Calculated properties

Q: What does RPBE//rev-vdW-DF2 give for CH3C(N)(O)N adsorbed on Cu(111) (remark: the same calculation in rev-vdW-DF2 missed its lab check)?
A: The formation energy referenced to gas-phase CH4, NH3, H2O and H2 is 7.85 eV.

Task: estimate the r2SCAN+rVV10 result for an N atom (in C2H6N; bonded to 2 C, and to 2 Mo of the surface) of reacted Ta(NMe2)5 (split into C8H24N4Ta (on Mo) and C2H6N (on Mo)) on bare Mo(110) (coverage 0.89 per nm²) (remark: other products may be lower).
Answer: smallest bond length d(N–C) 1.46 Å, largest bonded N–C distance 1.47 Å, shortest adsorbate–surface N–Mo distance 2.16 Å, length of the longest bond from nitrogen to surface molybdenum 2.25 Å and height z (z = 0 at the top heavy atom of the adsorbate-free surface) 1.9 Å

Task: estimate the ωB97X-D3(BJ) result for gaseous AlMe2(OSiH3)⁻ (doublet, anion of: dimethyl(siloxo)aluminium).
Answer: Al Hirshfeld charge 0.16 e, q_Hirshfeld per Me ligand -0.34 e, Hirshfeld charge on the siloxo ligand -0.48 e, Hirshfeld spin population on the Al atom 0.73, Hirshfeld spin population on each methyl ligand 0.09 and Hirshfeld spin population on the siloxo ligand 0.10

Q: What does TASK on r2SCAN+rVV10 geometries give for a shorted metal-ferroelectric-metal structure of Pca2_1 Hf0.5Zr0.5O2(111) with Mo-terminated MoN(0001) as top and bottom electrodes (tFE = 6 cation layers, ordered alloy, MoN (NiAs type) strained to match the FE, single domain, abrupt electrode/FE interfaces, P = 0 for cubic fluorite) (remark: the same calculation in HSE06 missed its lab check; the electrode is strained by up to 5.4%)?
A: The Φn (P pointing away from the interface) is 1.74 eV, the electron Schottky barrier height with polarization pointing toward the interface is 1.43 eV, the hole SBH at the interface on the tail side of the polarization vector is 3.58 eV and the Schottky barrier for holes ΦBp (P toward the contact) is 3.88 eV.

Task: estimate the r2SCAN with HSE06 band edges + a polaron self-interaction correction result for Mg_Hf in triclinic HfO4Zr in P-1 (ordered alloy, under the most favorable growth conditions for the defect, Δμ_Mg = -4.85 eV and Δμ_Hf = -9.21 eV relative to the elemental phases) (remark: not checked against measurements).
Answer: defect formation energy ΔHD,q (q = -1, EF = EV) 4.46 eV

Task: estimate the DFT-PBEsol result for wurtzite GaN with Gd on 33.3% of the cation sites ((0001) film at +1% biaxial strain, one quasi-random Ga32Gd16N48 cell) (remark: not checked against measurements).
Answer: unit-cell dimension a 3.439 Å and c-axis lattice parameter 5.290 Å

Task: estimate the RPBE ΔSCF on r2SCAN+rVV10 geometries result for a surface Ru atom (bonded to O and 9 Ru, and to O of the adsorbate; 1.1 Å below the adsorbate-free surface's top heavy atom; one of 2 alike) beside intact adsorbed MoO2Cl2 on O-precovered Ru(0001) (0.25 ML, hcp sites, 2×2) (0.99 nm⁻² coverage) (remark: its lab check passed, but had no case like this; at best metastable, as a reacted form is lower).
Answer: Ru 3d5/2 binding energy (referenced to the Fermi level, calibrated to one measured line) 280.16 eV and Ru 3d5/2 CLS relative to the substrate component 0.16 eV

Q: What does ωB97M-V//ωB97X-D3(BJ) give for gaseous Ta(NMe2)5 (name: pentakis(dimethylamido)tantalum (PDMAT)) (remark: not checked against measurements; the ion is at best metastable)?
A: The electron affinity (adiabatic) is -0.06 eV and the anion vertical detachment energy is 0.49 eV.